Simulation summary

the reaction RuO(PhEt)* → Ru(PhEt)* + O* on Ru(10-15) (PhEt: ethylbenzene) was studied in rev-vdW-DF2 (remark: the barrier may be too low, as DFT didn't follow the whole path), where its Ru-O distance in the transition state (breaking bond) equals 2.32 Å, its magnitude of the transition state's imaginary frequency (rigid slab) equals 96 cm-1, its net Bader charge on the adsorbate in the transition state equals -0.84 e and its zero-point correction to the forward barrier equals 0.00 eV.